Simulation summary

compound  case  theory  remark  highest harmonic wavenumber of H [1/cm]  H Bader charge [e]
H_i in a-InGaZnO4  charge: -1, H–Ga bond: 1.69 Å, H–Zn bond: 1.74 Å, nearest O to H: 2.56 Å  DFT (r2SCAN)  a learned potential made the glass; this method's wavenumbers just missed their lab check  1498  -0.45